Computed values

With TASK, we obtain for an O vacancy with added 2 F near the interface of SiO2 on the polar faces of Al0.25Ga0.75N (1.0 Å into the amorphous SiO2 from interface 1, the metal face, (0001), of Al0.25Ga0.75N against SiO2) (remark: one site in one model; shallow levels aren't counted) a sole stable charge state within the Al0.25Ga0.75N band gap of 0.00 e.